Simulation summary

[DFT-HSE06] monoclinic hafnia, complex of Cu at an interstitial site and In at the Hf position, charge -1, spin 1/2, about C1 symmetry, nucleus: Hf with 7 O at 2.08 to 2.30 Å and 1 Cu at 2.58 Å, 2.58 Å from the atom with the most spin (remark: this charge is never the stable one): spin density integrated over the atom's Voronoi cell = 0.168 electrons, net s-electron spin within the atom's projector augmented-wave sphere = 0.002 electrons, p-orbital spin population in the atom's PAW sphere = 0.005 electrons, integrated d spin density inside the atomic PAW sphere = 0.149 electrons